We ran GGA-PBE on cubic AlRu2W (Fm-3m) and found that its V/N is 14.4 A^3/atom.